r2SCAN+D3(BJ) predicts that a neutral In vacancy (next to 1 Ga and 3 Te) in InGaSeTe (space group R3m) (32-atom cell) has an average outward breathing displacement of the defect's nearest neighbours of -0.544 Å and a maximum host-atom displacement Δr_max of 0.674 Å.
HSE06 predicts that the point defect v(F)× (next to 2 Ca, 8 F, 1 Na and 1 Y) in YCaNaF₆ (space group No. 143) (27 atoms/cell) has an average outward breathing displacement of the defect's nearest neighbours of 0.002 Å and a maximum host-atom displacement Δr_max of 0.042 Å.
r2SCAN gives the point defect Hg(Mn)× in MnHgO₃ (space group No. 148) (40 atoms/cell) an average outward breathing displacement of the defect's nearest neighbours of 0.262 Å and a maximum host-atom displacement Δr_max of 0.403 Å.
r2SCAN predicts that the point defect Nb(Rh)× in RhMn₃Nb₂ (space group No. 194) (36 atoms/cell) has an average outward breathing displacement of the defect's nearest neighbours of 0.040 Å and a maximum host-atom displacement Δr_max of 0.044 Å.
r2SCAN predicts that the point defect Bi(Sn)× in Bi₂SnLa (space group No. 123) (32 atoms/cell) has an average outward breathing displacement of the defect's nearest neighbours of 0.029 Å and a maximum host-atom displacement Δr_max of 0.037 Å.
r2SCAN gives the point defect La(Pd)× (site 3 of 3) in Pd₄La₃Ca₃ (space group No. 5) (30 atoms/cell) an average outward breathing displacement of the defect's nearest neighbours of 0.176 Å and a maximum host-atom displacement Δr_max of 0.282 Å.
r2SCAN gives a neutral Fe vacancy in TiFe4Zn (space group F-43m) (24-atom cell) (remark: doubtful) an average outward breathing displacement of the defect's nearest neighbours of -0.140 Å and a maximum host-atom displacement Δr_max of 0.194 Å.
r2SCAN gives a neutral Ge vacancy (next to 8 Ti and 2 W) in Ti4WGe3 (space group C2/c) (32-atom cell) an average outward breathing displacement of the defect's nearest neighbours of -0.035 Å and a maximum host-atom displacement Δr_max of 0.196 Å.
r2SCAN predicts that a neutral As vacancy (site 1 of 2) in In5As4Sb (space group Cm) (30-atom cell) has an average outward breathing displacement of the defect's nearest neighbours of -0.215 Å and a maximum host-atom displacement Δr_max of 0.889 Å.
r2SCAN gives the point defect Al(Rh)× in Al₃PdRh₂Hf₃ (space group No. 157) (27 atoms/cell) an average outward breathing displacement of the defect's nearest neighbours of 0.064 Å and a maximum host-atom displacement Δr_max of 0.117 Å.
r2SCAN gives the point defect v(Sr)× in Y₃MgSr₃S₈ (space group No. 166) (30 atoms/cell) an average outward breathing displacement of the defect's nearest neighbours of 0.075 Å and a maximum host-atom displacement Δr_max of 0.126 Å.
r2SCAN gives a neutral V vacancy in V3Pd4 (space group P6/mmm) (28-atom cell) an average outward breathing displacement of the defect's nearest neighbours of -0.038 Å and a maximum host-atom displacement Δr_max of 0.175 Å.
r2SCAN gives the point defect Pt(Hf)× in AlPt₅Hf (space group No. 123) (28 atoms/cell) an average outward breathing displacement of the defect's nearest neighbours of -0.018 Å and a maximum host-atom displacement Δr_max of 0.051 Å.
r2SCAN gives the point defect v(Al)× (site 1 of 2) in AlGa₂P₃ (space group No. 6) (24 atoms/cell) an average outward breathing displacement of the defect's nearest neighbours of 0.002 Å and a maximum host-atom displacement Δr_max of 0.067 Å.
r2SCAN+rVV10 gives a neutral Zr vacancy (next to 3 Se and 3 Te) in ZrPtSe2Te2 (space group P3m1) (36-atom cell) an average outward breathing displacement of the defect's nearest neighbours of -0.017 Å and a maximum host-atom displacement Δr_max of 0.418 Å.
r2SCAN gives the point defect Va(V)× (next to 12 V and 2 Zn) in ZnV₈ (space group No. 139) (27 atoms/cell) an average outward breathing displacement of the defect's nearest neighbours of -0.026 Å and a maximum host-atom displacement Δr_max of 0.174 Å.
r2SCAN predicts that the point defect v(Cu)× (site 3 of 3) in Al₈Cu₃Ru (space group No. 21) (36 atoms/cell) has an average outward breathing displacement of the defect's nearest neighbours of -0.038 Å and a maximum host-atom displacement Δr_max of 0.065 Å.
r2SCAN gives a neutral Sn vacancy in NaBaAgSnS4 (space group I-4) (32-atom cell) an average outward breathing displacement of the defect's nearest neighbours of 0.012 Å and a maximum host-atom displacement Δr_max of 0.764 Å.
r2SCAN gives the point defect v(Ta)× (next to 2 Au and 12 Ta) in Au₂Ta₃ (space group No. 139) (25 atoms/cell) an average outward breathing displacement of the defect's nearest neighbours of -0.048 Å and a maximum host-atom displacement Δr_max of 0.076 Å.
r2SCAN+D3(BJ) gives the point defect Sb(I)× in antimony telluroiodide (space group No. 12) (36 atoms/cell) an average outward breathing displacement of the defect's nearest neighbours of -0.349 Å and a maximum host-atom displacement Δr_max of 0.963 Å.
r2SCAN gives a neutral Ga vacancy (site 2 of 2) in MgIr4NiGa2 (space group P4/mmm) (32-atom cell) an average outward breathing displacement of the defect's nearest neighbours of -0.001 Å and a maximum host-atom displacement Δr_max of 0.049 Å.
r2SCAN gives the point defect v(Sn)× (4-fold site) in SnSi₃C (space group No. 8) (30 atoms/cell) an average outward breathing displacement of the defect's nearest neighbours of -0.382 Å and a maximum host-atom displacement Δr_max of 0.651 Å.
PBEsol predicts that a neutral Ge-on-Si antisite (site 1 of 3) in Sn2GeSi (space group Cm) (24-atom cell) has an average outward breathing displacement of the defect's nearest neighbours of 0.035 Å and a maximum host-atom displacement Δr_max of 0.045 Å.
r2SCAN gives the point defect v(Al)× (site 3 of 3) in Al₅ZnSc₆ (space group No. 65) (36 atoms/cell) an average outward breathing displacement of the defect's nearest neighbours of -0.124 Å and a maximum host-atom displacement Δr_max of 0.180 Å.